Simulation summary

At the r²SCAN+rVV10 level, SiHMe3 adsorbed on amorphous SiO2 with 4.1 OH per nm² (molecularly adsorbed at 0.69 per nm²) (remark: this method missed its lab check; one small patch, and a learned potential made the glass; the surface is metastable, as it has a lower form) shows an adsorption energy (negative if bound) of -0.65 eV.

According to PBEsol ΔSCF on r²SCAN+rVV10 geometries, a surface Hf atom (bonded to 6 O, and to I of the adsorbate; 1.8 Å below the adsorbate-free surface's top heavy atom; one of 3 alike) beside reacted HfI4 (split into HfI3 (on Hf and O) and I (on Hf)) on hydroxylated monoclinic HfO2(-111), with 2.3 terminal OH and 2.3 bridging OH per nm² (coverage 0.76 per nm²) (remark: its lab check passed, but had no case like this; other products may be lower; less sure for a transition metal in a compound) has a core-level Hf 4f7/2 binding-energy shift (relative to the substrate's own line) of 0.06 eV.